First-principles data

formula	symmetry	case	theory	remark	result
wurtzite aluminum nitride	P63mc	(Hf_{Al}–Mg_{Al}) defect complex, most stable geometry for each charge state	r²SCAN	not checked against measurements	V_rel (q = 0) 12.1 Å^3; biaxial strain coefficient of the formation energy, (001) plane, tensile strain positive, charge state q = 0 -329 meV/%; rate of change of the formation energy with uniaxial-stress tensile strain along [100], q = 0, lowest value over orientations -126 meV/%; dE_f/dε for uniaxial stress ∥ [100] (ε > 0 in tension, q = 0, max. over orientations) -113 meV/%
periodic bulk crystal of SrF2	Fm-3m	etch reaction SrF2(s) + PEt3(g) → SrF2(PEt3)(g)	HSE06-D3(BJ)//r2SCAN+rVV10	only r2SCAN+rVV10 has a lab check's verdict	ΔE_overall per atom removed 3.69 eV
CH3OH* → CH2OH* + H* on Ir(111) at a MeCp precoverage of 1.9 nm⁻²	-	in-plane cell area 1.61 nm²	optB88-vdW//rev-vdW-DF2	the same calculation in rev-vdW-DF2 missed its lab check on clean surfaces' barriers; any barrier to entering the layer is left out	Ea,app (from the gas-phase reactant) 0.26 eV
a free-standing (110) film of 4 cation layers cut from rutile (P42/mnm) GeO2	-	2×1 cell, with 1 × (O added as a peroxide) on each face per 36 Å² cell	r2SCAN+rVV10	not checked against measurements; the k-mesh can miss a band edge	ionization energy averaged over both surfaces 8.23 eV; E_vac − E_CBM averaged over both faces 6.13 eV; theoretical bandgap energy (counting any surface states) 2.09 eV
rutile stannic oxide	-	(N_{O}–Zn_{Sn}) defect complex, q = -2, S = 1/2, approximately C_2v symmetry	PBEsol on HSE06 geometries	-	total net spin on nitrogen atoms 0.89 electrons; total net spin on oxygen atoms 0.12 electrons; total net spin on tin atoms -0.01 electrons; total net spin on zinc atoms 0.01 electrons
amorphous InZnO_x (In/Zn = 2/1)	-	O atom (bonded to 3 In and 1 Zn; 3.23 Å from the defect) at an O vacancy (charge +2; the missing O was bonded to 1 In and 3 Zn; nearest metals Zn at 1.8 Å, Zn at 2.0 Å, In at 2.7 Å, Zn at 2.7 Å and In at 3.3 Å)	HSE06 on r2SCAN geometries	such values missed their lab check; a learned potential made the glass	¹⁷O QCC (C_Q) -3.13 MHz
HfZrO4	Pc	W on Hf's site next to interstitial H, net spin 2 μB at charge +1 and 1 μB at charge 0, in a metastable form at charge +1	DD-r2SCAN + one-dimensional multiphonon theory with HSE06 coupling	a lower electronic state was found; one vibration describes it poorly; the host also self-traps holes; such values missed their lab check badly, and real capture can be far faster	hole capture cross section by direct multiphonon emission at 300 K for the defect in charge state 0 7e-18 cm²
a-HfO2 (6.7 OH/nm²)	-	C atom (in C7H11HfN; bonded to 3 H and N; one of 2 alike) of the adsorbed product of the step O-H* + O-Hf(C5H5)(NMe2)2* → (O)2Hf(C5H5)(NMe2)* + HNMe2 (earlier: HfCp(NMe2)3 binds at O-H and loses NMe2 as HNMe2), θ = 0.84 nm⁻²	r2SCAN+rVV10	one small patch, and a learned potential made the glass; the product may have lower forms	C-H bond length (min) 1.09 angstrom; d_max(C–H) 1.10 angstrom; r(C-N) 1.47 angstrom; Δz above the uppermost heavy atom of the adsorbate-free surface -0.2 angstrom
suspended 6-cation-layer-thick TiO2 membrane cut parallel to the (101) plane of anatase (I41/amd)	-	2×1 cell, bare, 1 Zn_Ti + 1 V_O per 39 Å² cell, dopants in the second cation layer	one-shot HSE06 on r2SCAN+rVV10 orbitals and geometries	not checked against measurements; the k-mesh can miss a band edge	dopant-side surface ionization potential 7.98 eV; energy from the valence band maximum to the vacuum level at the far face 8.31 eV
bare β-Ga2O3(010)	-	surface O atom (bonded to Ga, and to Hf of the adsorbate; 1.1 Å above the adsorbate-free surface's top heavy atom) beside reacted HfCl4 (split into Cl3Hf (on Ga and O) and Cl (on Ga)), coverage 0.73 per nm²	r2SCAN+rVV10	the surface is metastable, as it has a lower form; other products may be lower	r(O-Ga) 1.79 angstrom; distance from surface O to the bonded Hf atom of the adsorbate 1.94 angstrom
a-InGaZnO (In:Ga:Zn = 1:2:1)	-	Ga atom (bonded to 5 O; 3.54 Å from the defect) at interstitial H (charge -1; as a hydroxyl; nearest metals Zn at 2.3 Å, Zn at 2.4 Å, Ga at 2.6 Å, Zn at 2.8 Å and Ga at 3.1 Å)	r²SCAN	not checked against measurements; a learned potential made the glass; metals trap two of the electrons, and in HSE06 such forms are almost never as stable as charge +1; without the cell's charged background, about 0.2 eV higher per unit of positive charge; with the core hole its sign may differ	Ga 1s binding energy shift in the initial-state approximation, relative to the Ga mean in the pristine film 0.14 eV; Ga 1s binding energy shift in the initial-state approximation, relative to the same atom without the defect -0.11 eV
bilayer of GaSe-type Ga2SeTe (Se-Ga-Ga-Te from the bottom) on ZrSe2 in AbC CbbC stacking	-	stacking written from the bottom layer up, anion sites capitalized, lattice mismatch fully accommodated by strain	rev-vdW-DF2	not checked against measurements; rough, as the gap is nearly or fully closed; sensitive to the choice of valence shells	energy relative to AbC AccA stacking 77.54 meV per unit cell; vdW gap d_vdW (atomic plane to atomic plane) 3.714 angstrom
the aqueous cleavage of the Si-O bond of SiF-O at a bridgehead of the cage Si(OSiH2O)3SiH (a cluster model of SiO2) by F⁻	-	3 further explicit waters, etchant at 1 mol/L, an alternative to the lowest path found, associative path	r2SCAN-D4/SMD//B3LYP-D4	this method missed its lab check	effective activation Gibbs energy at 25 °C (maximum rise above the lowest preceding minimum, reactants included) 39.6 kJ mol⁻¹
tungsten disilicide	I4/mmm	Ga_{Si}, element-rich limits at μi = μi(pure element) or where a vacancy formation energy reaches zero, other compounds neglected	r²SCAN	not checked against measurements; may not be converged with the cell's size	defect formation energy of dissolved Ga, W-rich chemical potentials, bulk Ga reference -0.07 eV; defect formation energy of dissolved Ga, Si-rich chemical potentials, bulk Ga reference 0.39 eV
gallium(III) nitride	P63mc	Ca on Ga's site at the threading mixed (a+c) dislocation, b = 1/3⟨11-23⟩, line direction [0001], slip plane (1-100), lowest-energy core found, one defect every 10.4 Å along the line	HSE06 on r2SCAN geometries	the same calculation in r2SCAN missed its lab check in Si; may not be converged with the cell's size	defect–dislocation binding energy for q = -1, positive for attraction 2.53 eV; defect–dislocation binding energy for q = +1, positive for attraction 4.75 eV; defect–dislocation binding energy for q = 0, positive for attraction 3.72 eV
OSG (SiCOH) with one methyl group per three Si atoms (modeled as Si30C10O55H30)	-	one NH3 molecule, TS at the bottleneck of a single cell, center 1.11 Å from the nearest atom of the guest-free glass, closest contact d(H···H) = 2.08 Å	r2SCAN+rVV10	the glass is a bond-switching model; a lower path may be missing; the top is approximate, as no saddle converged	7th highest harmonic vibrational wavenumber of the guest in the rigid glass 360 1/cm; 8th highest harmonic vibrational wavenumber of the guest in the rigid glass 320 1/cm; 9th highest harmonic vibrational wavenumber of the guest in the rigid glass 210 1/cm; 10th highest harmonic vibrational wavenumber of the guest in the rigid glass 180 1/cm; 11th highest harmonic vibrational wavenumber of the guest in the rigid glass 140 1/cm
Al5Mo	R-3c	interstitial C next to a vacancy of Al, vacancy on the 18e Al site, in a hole beside the vacant site	r2SCAN + defect scattering theory	not checked against measurements	average residual resistivity per at.% over crystal directions, dilute limit 43.0 μΩ cm per at.%; specific residual resistivity along the a axis (dilute limit) 44.2 μΩ cm per at.%; specific residual resistivity along the c axis (dilute limit) 40.7 μΩ cm per at.%
tungsten	Im-3m	free-standing 1.12 nm thick (110) film, 5 layers of atoms, upper face decorated with ordered oxygen adatoms (7 nm⁻²), J ∥ [1-1-1], T = 300 K	RPBE on rescaled r2SCAN geometries	not checked against measurements	G_ball/W (ΔEF = -0.2 eV) 11.0 G₀/nm; G_ball/W (ΔEF = -0.1 eV) 11.0 G₀/nm; G_ball/W (ΔEF = +0.1 eV) 13.1 G₀/nm; G_ball/W (ΔEF = +0.2 eV) 13.1 G₀/nm
aqueous cleavage of the Si-C bond of Si(OH)F2-CH2SiH3 (a cluster model of SiC or SiCO) by F⁻ with NH4⁺	-	3 additional explicit water molecules, 1 M preassociated etchant, associative pathway	ωB97M-V/SMD//B3LYP-D4	this method missed its lab check; B3LYP-D4 and ωB97M-V disagree, so the saddle may be misplaced	gas-phase electronic contribution to the activation free energy at 25 °C 81.8 kJ mol⁻¹; continuum solvation contribution to ΔG‡ at 25 °C -10.0 kJ mol⁻¹; ZPE contribution to ΔG‡ at 25 °C 3.3 kJ mol⁻¹; thermal correction to ΔH‡ at 25 °C (ZPE not included) -3.8 kJ mol⁻¹; -TΔS term in the Gibbs free energy barrier at 25 °C 64.3 kJ mol⁻¹
disilicon dinitride oxide	-	recoiling Si atom, sinoite structure (c < b < a), 3 N and 1 O neighbours, 200-atom cell, 0 K, knock-on about 3° from [010], 31° from a bonded-neighbour direction, line of flight 0.9 Å from the N atom 1.5 Å ahead, one 51.4 eV recoil event	r2SCAN molecular dynamics	-	recoil atom displacement after 36.39 fs 4.09 angstrom; recoil atom displacement after 55.87 fs 5.48 angstrom; recoil atom displacement after 83.44 fs 6.41 angstrom; recoil atom displacement after 124.99 fs 6.25 angstrom; recoil atom displacement after 186.59 fs 4.96 angstrom; recoil atom displacement after 275.96 fs 4.91 angstrom
4H-silicon carbide	-	Pd_{C}, 4H, C(h) site, neutral defects at 1×10²⁰ cm⁻³, directionally averaged	PBEsol (partly with r2SCAN force constants) + T-matrix and Boltzmann transport	the same calculation in r2SCAN missed its lab check; from a small supercell, whose images affect the defect strongly	lattice thermal conductivity at 300 K with defect scattering from the mass difference only 157 W m-1 K-1; κL (300 K, defect IFC perturbation only) 183 W m-1 K-1
an O vacancy with added 2 H near the interface of SiO2 on the polar faces of GaN	-	0.7 Å into the amorphous SiO2 from interface 1, the Ga face, (0001), of GaN against SiO2	HSE	one site in one model; the passivant doesn't stay bonded at the defect; this method missed its lab check	A_iso(69Ga) of the atom with the highest spin population, q = +3 2995.1 MHz
V_O near the orthorhombic HfO2(100)/amorphous SiO2 interface	-	3.0 Å into the orthorhombic HfO2 from interface 2, at a site bonded to 4 Hf, Fermi level at the VBM of orthorhombic HfO2, against O2 molecules	HSE	one site in one model; the defect moves or rebonds away from this site; a nearby site is lower; a lower state of another sort isn't counted; not checked against measurements	E_f (q = +2) -2.35 eV
reaction Rh(acac)(cod)* → Rh(CH3C(O)CHC(CH2)O)(cod)* + H* on Rh(211) precovered with 7.3 CO per nm²	-	1.78 nm² cell, acac: acetylacetonate, cod: 1,5-cyclooctadiene	harmonic transition-state theory on RPBE//rev-vdW-DF2	the barrier may be too high, as the path starts above the reactants' lowest state; may be too fast, as any rise to the separated fragments isn't counted; the reactant is unbound in this method, so this means little	log₁₀ of the forward rate constant kf (s⁻¹) at 200 °C -1.8; log₁₀ of the forward rate constant kf (s⁻¹) at 300 °C 0.6; log₁₀ of the forward rate constant kf (s⁻¹) at 400 °C 2.3